gas-phase dissociative electron attachment e⁻ + LaCp2(SiH3) → LaCp(SiH3)⁻ + Cp by B2GP-PLYP-D3(BJ)//ωB97X-D3(BJ) (remark: not checked against measurements; a ground state's spin is unsure) → Eth (thermochemical, 0 K) 3.85 eV
the gas-phase dissociative electron attachment e⁻ + ScCp2(SH) → ScCp(SH)⁻ + Cp by ωB97M-V//ωB97X-D3(BJ) (remark: not checked against measurements; a ground state's spin is unsure) → Eth (thermochemical, 0 K) 3.67 eV
the gas-phase ion-pair formation e⁻ + BMe3(OMe2) → BMe2(OMe2)⁺ + CH3⁻ + e⁻ by B2GP-PLYP-D3(BJ)//ωB97X-D3(BJ) (remark: not checked against measurements) → Eth (thermochemical, 0 K) 8.30 eV
gas-phase ion-pair formation e⁻ + WO2(NMe2) → WO2⁻ + NMe2⁺ (rearranged) + e⁻ by ωB97M-V//ωB97X-D3(BJ) (remark: not checked against measurements) → Eth (thermochemical, 0 K) 7.88 eV
gas-phase dissociative ionization e⁻ + Ta(NEt)Cl3 → Ta(NEt)Cl2 + Cl⁺ + 2 e⁻ by CCSD(T)//ωB97X-D3(BJ) (remark: not checked against measurements) → Eth (thermochemical, 0 K) 17.77 eV
gas-phase dissociative ionization e⁻ + FeCp(OH) → Fe(OH) + Cp⁺ + 2 e⁻ by CCSD(T)//ωB97X-D3(BJ) (remark: not checked against measurements; a ground state's spin is unsure) → Eth (thermochemical, 0 K) 12.22 eV
gas-phase dissociative electron attachment e⁻ + Ti(NH2)3(NMe2) → Ti(NH2)2(NMe2) + NH2⁻ by CCSD(T)//ωB97X-D3(BJ) (remark: not checked against measurements) → Eth (thermochemical, 0 K) 3.14 eV
the gas-phase dissociative ionization e⁻ + La(NH2)(OiPr)2 → La(OiPr)2⁺ + NH2 + 2 e⁻ by ωB97M-V//ωB97X-D3(BJ) (remark: not checked against measurements) → Eth (thermochemical, 0 K) 8.56 eV